Crystal & Space group & System & Method & Surface energy [J/m²] \\
\hline
Ge3SiO8 & #12 & (20-1)-oriented surface & r2SCAN meta-GGA & 1.2 \\
HfRe & #221 & (221)-oriented surface & r2SCAN meta-GGA & 2.9 \\
Ta4RePt2 & #139 & (001)-oriented surface & DFT (PBEsol) & 2.2 \\
Ca2MgPd13Si2 & R3m & (10-11) surface & r2SCAN meta-GGA & 1.4 \\